First-principles data

Crystal, Case, Theory, Remark, Saddle-point energy with respect to the gaseous reactant [eV]
reaction Ru(cymene)(chd)* → Ru(cyclo[C(CH(CH3)2)CHCHC(CH2)CHCH])(chd)* + H* on Ru(0001) precovered with 5.0 H per nm², "1.59 nm² cell, chd: 1,3-cyclohexadiene, cymene: p-cymene", RPBE//rev-vdW-DF2, the search may have missed a lower arrangement of the layer; any barrier to entering the layer is left out, 1.58
"bond-breaking step CH3OH* → CH3O* + H* on fluorine-precovered molybdenum (110), 10.7 F nm⁻²", in-plane cell area 1.12 nm², optB88-vdW//rev-vdW-DF2, "the same calculation in rev-vdW-DF2 missed its lab check on clean surfaces' barriers; the layer has a lower arrangement that the search missed; the barrier may be too high, as the path starts above the reactants' lowest state; counts from the reactant's rearranged layer; the top may be too high, as its layer is in a higher form than the reactant's; any barrier to entering the layer is left out", -0.28
reaction Al(hfac)(CH3)2* → Al(hfac)(CH3)* + CH3* on Rh(111), hfac: hexafluoroacetylacetonate, optB88-vdW//rev-vdW-DF2, "the same calculation in rev-vdW-DF2 missed its lab check; the barrier may be far too high, as the path may not begin at the reactant's lowest pose; the path may not begin at the reactant's pose", -2.27
surface reaction SiH4_ad → SiH3_ad + H_ad on Si-terminated MoSi2(112) (tetragonal phase) in the presence of 7.3 coadsorbed O per nm², in-plane cell area 1.24 nm², rev-vdW-DF2, this method missed its lab check on clean surfaces' barriers; the layer has a lower arrangement that the search missed; the surface itself rearranges; counts from the reactant's rearranged layer; may include a further rebuilding of the surface, 0.40